crystal	theory	remark	thermodynamic threshold (T = 0 K) [eV]
dissociative electron capture by gaseous SiF$_{2}$(NH$_{3}$) to form the SiF$_{2}$⁻ anion and neutral NH$_{3}$	ωB97M-V//ωB97X-D3(BJ)	not checked against measurements	0.42
gas-phase ion-pair formation e⁻ + SbCl2(OEt) → SbCl2⁻ + OEt⁺ (rearranged) + e⁻	PBE0-D3(BJ)//ωB97X-D3(BJ)	not checked against measurements; a ground state's spin is unsure	7.54
gas-phase dissociative electron attachment e⁻ + BH(OiPr) → BH⁻ + OiPr	PBE0-D3(BJ)//ωB97X-D3(BJ)	not checked against measurements	4.98
electron-impact cracking of PbO$_{2}$ gas to PbO⁺ + O + 2e⁻	B2GP-PLYP-D3(BJ)//ωB97X-D3(BJ)	not checked against measurements	10.93